Simulation summary

otherwise H-covered Si(001)-2×1, with its top layer of Ge, reaction Ga(C2H5)2* → GaH(C2H5)* + C2H4(g) (β-hydride elimination; the group's β H atom goes to the Ga atom that bore the alkyl) at the two atoms of one dimer (Ge-Ga(C2H5)2 and Ge-H), lateral cell size 2.36 nm²
functional: r2SCAN+rVV10
TS bond length of the new H-Ga bond: 1.66 angstrom
TS bond length of the scissile C-H bond: 1.70 angstrom
transition-state Ga-C bond length, shorter of the two bonds broken: 2.15 angstrom
interatomic Ga-C distance at the TS for the longer of two bonds that break: 2.29 angstrom
lower limit for the imaginary reaction-coordinate frequency of the activated complex: 710 cm⁻¹